With r2SCAN meta-GGA, we obtain for Lu$_{4}$SeS$_{3}$ in No. 221 a N(E) within ~0.4 eV of E$_{F}$ of 0.391 states/eV per atom, a polycrystalline shear modulus in the Voigt-Reuss-Hill approximation of 44.55 GPa, an isotropic Young's modulus in the Voigt–Reuss–Hill (VRH) scheme of 117.2 GPa, an energy of mixing ΔE$_{mix}$ (reference states: LuS and LuSe, both in space group Fm-3m) of 22.13 meV atom⁻¹, a Poisson's ratio (Hill) of 0.316 and a polycrystalline longitudinal sound velocity of 4.264 km/s.
Calculations on a neutral vacant cerium site in CeRu2P2 in #139 (25-atom host supercell) with HSE12s yield a N(E) within ~0.4 eV of E$_{F}$ of 0.292 states/eV per atom, a spin polarisation near the Fermi level of -0.49 %, a total magnetic moment per cell of 3.816 μB and a maximum local spin moment of 0.978 μB.
With r2SCAN+rVV10, we obtain for the W$_{\mathrm{Cr}}$ defect in ScCrO$_{4}$ in No. 141 (1-in-6 replacement) a N(E) within ~0.4 eV of E$_{F}$ of 0.253 states/eV per atom, a spin polarisation near the Fermi level of 99.93 %, a total magnetic moment per cell of 6 μB and a maximum local spin moment of 1.155 μB.
With r2SCAN meta-GGA, we obtain for Zr substituting for Hf (14-fold site) in Hf6NiGa2 in P-62m (5.56% Zr) a N(E) within ~0.4 eV of E$_{F}$ of 0.908 states/eV per atom.
Calculations on the neutral Y$_{\mathrm{Pd}}$ defect in YPdGa$_{2}$ in No. 63 (calculated in a cell of 32 atoms) with DFT (PBEsol) yield a N(E) within ~0.4 eV of E$_{F}$ of 0.440 states/eV per atom.
With r2SCAN meta-GGA, we obtain for the Pd$_{\mathrm{Ru}}$ defect in L12 NbRu$_{3}$ (1-in-24 replacement) a N(E) within ~0.4 eV of E$_{F}$ of 1.005 states/eV per atom.
With r2SCAN meta-GGA, we obtain for the Ge$_{\mathrm{Al}}$ defect (next to 4 Ag and 8 Al) in Ag$_{6}$Al$_{5}$ in No. 8 (1-in-15 replacement) a N(E) within ~0.4 eV of E$_{F}$ of 0.298 states/eV per atom.
Calculations on the Ti$_{\mathrm{Zr}}$ defect (14-fold site) in Zr$_{3}$MoRh$_{2}$ in No. 123 (1-in-12 replacement) with r2SCAN meta-GGA yield a N(E) within ~0.4 eV of E$_{F}$ of 0.643 states/eV per atom.
Calculations on Co substituting for Pt (next to 8 Al and 2 Cu) in RuPt2CuAl8 in P422 (1 in 8) with r2SCAN+rVV10 (remark: doubtful: the cells may differ in a second way, such as a distortion that only some of them made, so their differences needn't come from the stated change) yield a N(E) within ~0.4 eV of E$_{F}$ of 0.370 states/eV per atom.
Calculations on ErAu$_{2}$Sn in No. 139 with DFT (PBEsol) yield a N(E) within ~0.4 eV of E$_{F}$ of 1.504 states/eV per atom, a spin polarisation near the Fermi level of -78.47 % and a maximum local spin moment of 2.514 μB.
With DFT (PBEsol), we obtain for the Cl$_{\mathrm{B}}$ defect in TaAlB in No. 15 (1-in-10 replacement) a N(E) within ~0.4 eV of E$_{F}$ of 0.311 states/eV per atom.
Calculations on the Cd$_{\mathrm{Ag}}$ defect in Ag$_{3}$AsO$_{4}$ in No. 218 (1-in-12 replacement) with DFT (PBEsol) yield a N(E) within ~0.4 eV of E$_{F}$ of 0.053 states/eV per atom.
With HSE06 hybrid DFT, we obtain for Ca2LaIr in Pnma a N(E) within ~0.4 eV of E$_{F}$ of 0.632 states/eV per atom.
With MS-PBEl, we obtain for Mo2ReS5Te in Cm, monoclinic a N(E) within ~0.4 eV of E$_{F}$ of 0.328 states/eV per atom.
Calculations on SnGe$_{3}$C$_{6}$ in No. 160 with SG4 yield a N(E) within ~0.4 eV of E$_{F}$ of 0.166 states/eV per atom.
Calculations on Ag substituting for Sn in alpha-SnO in P4/nmm (1 in 16) with rVV10 yield a N(E) within ~0.4 eV of E$_{F}$ of 0.111 states/eV per atom.